formula; symmetry; case; experiment; functional; result
magnesium zinc telluride (MgZnTe2); R3m; -; -; r2SCAN+rVV10; net magnetic moment μ 0.00 Bohr magnetons per atom
titanium tantalum carbide (TiTa3C4); Pm-3m; -; -; r2SCAN; cell volume per atom 10.9 Å³/atom
sodium scandium nitride (NaSc6N2); P3; -; -; r2SCAN, with faces that a learned potential relaxed and DFT didn't; 5 nm particle formation energy from slabs optimized with a machine learning potential rather than DFT -0.770 eV atom⁻¹
Mg3LuCaLiN4; Pc; -; -; r2SCAN; bulk modulus B0 117 GPa
InAl3O6; Pna21; -; -; r2SCAN; "density 4.81 g cm⁻³; decomposition energy (negative if stable) 44 meV atom⁻¹; E_coh 5.92 eV atom⁻¹"
uranium nitride (UN); R-3m; -; "UN (Fm-3m): Young's modulus = 265 GPa; UN (NaCl type, Fm-3m): shear modulus = 101 GPa"; r2SCAN+rVV10; "shear modulus μ 93 GPa; modulus of elasticity in tension 242 GPa"
scandium titanium silicide (Sc3Ti2Si3); P63/mcm; -; -; r2SCAN; computed band-gap energy 0.00 eV
scandium titanium arsenide (Sc3TiAs4); Cmmm; (100) surface plane; -; r2SCAN; adsorption energy of the undissociated H2 molecule with the r²SCAN meta-GGA -0.18 eV